DFT results

At the GGA-PBEsol level, SnZnLi2S2Se2 (C2) shows a bulk modulus of 41 GPa.

At the HSE level, Si7Ge9 (P3m1) (+2.4% strain along [0001], no Poisson relaxation) shows a calculated smallest direct gap of 1.032 eV, an energy relative to the unstrained cell of 7.431 meV/atom and a uniaxial stress, positive in tension of 4.494 GPa.

At the HLE16 level, LiMnO2 (P2/c) shows a net magnetic moment of 0.00 μB/atom.

According to r²SCAN, GaLi2O2F (P-3m1) (remark: doubtful) has a hole mass (harmonic mean over directions) of 1.389 m_e.

At the DSH level, LiAsN2 (I-42d) shows a calculated smallest direct gap of 5.937 eV.

According to MS1, Rb2SrSnTe4 (I-42m) has a calculated smallest direct gap of 1.608 eV.

According to r2SCAN+rVV10, tin(II) bromide (C2/m) has a calculated band gap of 2.04 eV. Experimentally, SnBr2 (Pnma) has a band gap of 3.4 eV.

According to GGA-PBEsol, HfAgSn2 (P4/mmm) has a formation energy of -0.18 eV/atom.